Calculations on Zn3HfLi2 in P4/mmm with GGA-PBEsol (remark: without LO-TO splitting) yield a highest zone-center phonon frequency of 372 cm⁻¹. Calculations on La3YSe6 in P3m1 with MGGAC yield a mean electron effective mass of 0.76 electron masses.